DFT results

Crystal; Space group; System; Theory; Result
B₂NSb; R3m; -; RPBE; "DOS near EF (about ±0.2 eV) 0.204 states/eV per atom; average band velocity magnitude at EF 4.620 10⁵ m/s"
Nb7Co6; R-3m; -; RPBE; theoretical E_gap 0.00 eV
Pd₂Ge; P6₃/mmc; at 12 GPa; LDA; DOS near EF (about ±0.2 eV) 0.493 states/eV per atom
HfVS4; Pc; -; HSEsol; net magnetic moment μ 0.17 Bohr magnetons per atom